First-principles data

When Ti2(CN2)N2 (P-3m1) is calculated with r²SCAN+rVV10, the computed least direct gap is 1.72 eV.
We ran r²SCAN+rVV10 on orthorhombic Mg4InPSe4 (Pmn21) and found that its computed least direct gap is 0.84 eV.